HSE06 on r2SCAN+rVV10 geometries gives wurtzite-type ZnO with magnesium substituted on 16.7% of the cation sites (cell relaxed to zero stress, single Zn40Mg8O48 SQS, all units switched together via the layered hexagonal phase) (remark: not checked against measurements) a polarisation switching barrier of 99.6 meV per formula unit.
r2SCAN+rVV10//rev-vdW-DF2 predicts that CHOH(a) → COH(a) + H(a) on the Al-terminated (100) face of RuAl (remark: the same calculation in rev-vdW-DF2 missed its lab check) has an intrinsic activation energy of the surface step, from the adsorbed reactant of 1.20 eV.
r2SCAN on r2SCAN+rVV10 geometries predicts that a C atom (bonded to H, 2 C and Ru; C-C 1.43 Å, C-Ru 2.18 Å) of gaseous (2,4-dimethylpentadienyl)(ethylcyclopentadienyl)ruthenium (Ru(EtCp)(dmpd)) (isolated-molecule calculation) has a net Bader charge of the carbon atom in the ground state of -0.19 e and a net Bader charge of the core-ionized carbon atom, core-hole charge included of -1.21 e.
LAK on r2SCAN geometries gives an O vacancy (charge +1; the missing O was bonded to 1 Ga and 2 Zn; nearest metals Ga at 1.7 Å, Zn at 1.9 Å, Zn at 2.3 Å, Ga at 3.0 Å and Ga at 3.5 Å) in amorphous Ga-Zn oxide (Ga:Zn = 1:2) (remark: not checked against measurements; a learned potential made the glass; this form is never the stable one in HSE06) a square root of the second central moment of the full EPR spectrum due to In, Ga and H hyperfine interactions of 82.4 mT, an overall ESR hyperfine broadening from In, Ga and H nuclei (standard deviation σ, single dominant nucleus excluded) of 1.6 mT and a participation ratio (PR) of the spin density as a fraction of a roughly 160-atom cell of 0.047.
RPBE + Boltzmann transport predicts that C49 TiSi2 (Cmcm) (remark: the same calculation in r2SCAN missed its lab check) has an electrical resistivity due to phonon scattering at 673 K, current along a of 37.9 μΩ·cm, a phonon-limited electrical resistivity along b at 673 K of 101 μΩ·cm, a c-axis phonon-limited resistivity at 673 K of 37.6 μΩ·cm and a ρph,avg at 673 K (average over directions) of 47.7 μΩ·cm.
DFT-r2SCAN gives a Ga atom (with a share of the trapped electrons; neighbours O at 1.86, 1.87 and 1.90 Å; nearest metal In at 2.66 Å; 3.66 Å from the defect) at an O vacancy holding one H (charge -1; as H on metal; the missing O was bonded to 2 In and 1 Ga; nearest metals Ga at 1.7 Å, In at 2.1 Å, Zn at 2.7 Å, In at 3.4 Å and Zn at 3.5 Å) in a-In–Ga–Zn–O with cation ratio In:Ga:Zn = 4:2:3 (remark: such values missed their lab check; a learned potential made the glass; it may ionize in a larger cell; metals trap two of the electrons, and in HSE06 such forms are almost never as stable as charge +1; includes a lasting rearrangement of the glass) a gallium-71 quadrupolar coupling C_Q of 19.9 MHz and a ηQ of 0.65.
rev-vdW-DF2 gives Co(CO)(NO)(ads) → Co(NO)(ads) + CO(ads) on Co(0001) (remark: this method missed its lab check; a ligand is bound by another atom than usual) an intrinsic activation energy of the surface step, from the adsorbed reactant of 0.34 eV.
RPBE//rev-vdW-DF2 predicts that W(C6H6)2(g) + 2 SiCl4(g) + 4 H2(g) → WSi2(s) + 2 C6H6(g) + 8 HCl(g) (remark: this method missed its lab check, putting depositions too far uphill) has a ΔEel for the reaction of 1.67 eV, a ΔG at 200 °C with each gas at 1 bar of -0.62 eV, a ΔG at 300 °C with each gas at 1 bar of -1.10 eV and a ΔG at 400 °C with each gas at 1 bar of -1.58 eV.
PBEsol ΔSCF on r2SCAN+rVV10 geometries gives an Al atom (in CH3AlCl; bonded to C and Cl, and to 2 Ge of the surface) of reacted AlMe2Cl (split into CH3AlCl (on Ge) and CH3 (on Ge)) on clean Ge(100)-p(2×2) surface with asymmetric dimers (coverage 0.78 × 10¹⁴ cm⁻²) (remark: not checked against measurements; other products may be lower) an Al 2p3/2 core-level shift (CLS) referenced to Al coordinated by 2 C and Cl in the free AlMe2Cl molecule of -2.68 eV.
r2SCAN with HSE06 band edges predicts that Sc on C's site in 4H-SiC (P63mc) (on the 2b site with 4 Si neighbours at a mean 1.88 Å, in the growth that favours it most, with chemical potentials relative to the elements of -1.22 eV for Sc and -0.06 eV for C) (remark: not converged with the cell's size; an unsure finite-size correction; not checked against measurements) has a defect formation energy at the valence band maximum (q = +5) of 5.82 eV, a defect formation energy at the valence band maximum (q = +4) of 5.34 eV and a defect formation energy at the valence band maximum (q = +3) of 5.34 eV.
r2SCAN+rVV10 gives the reaction Mo(cht)(CO)3 → Mo(cht)(CO)2* + CO (Mo(cht)(CO)3 = tricarbonyl(cycloheptatriene)molybdenum) at a full inhibitor layer of bis(dimethylamino)dimethylsilane (bound by SiMe2(NMe2)2 + H* → SiC4H12N* + C2H7N; 2.1 per nm²) on amorphous SiO2 with 4.1×10¹⁴ OH/cm² (lateral cell area: 1.45 nm²) (remark: not checked against measurements; one patch of a glass that a learned potential made; other bonds change too; the slab has a lower form) an energy change of reaction from isolated reactants to adsorbed products of 0.95 eV and a ΔE_rxn (separated reactants → separated products) of 1.08 eV.
DFT-r2SCAN gives an In atom (neighbours O at 2.07, 2.10, 2.14, 2.16 and 2.24 Å; nearest metal In at 3.28 Å; 3.49 Å from the defect) at an O vacancy (charge +1; the missing O was bonded to 2 In, 1 Ga and 1 Zn; nearest metals Zn at 1.9 Å, In at 2.2 Å, Ga at 2.4 Å, In at 2.6 Å and Zn at 3.1 Å) in a-In–Ga–Zn–O with cation ratio In:Ga:Zn = 2:1:2 (remark: a learned potential made the glass; it may ionize in a larger cell; this form is never the stable one in HSE06) a l = 0 component of the spin population in the atom's PAW augmentation sphere of 0.004 electrons, a p component of the local spin magnetization in the PAW sphere of 0.000 electrons and a nd↑ − nd↓ in the atom's PAW sphere of 0.001 electrons.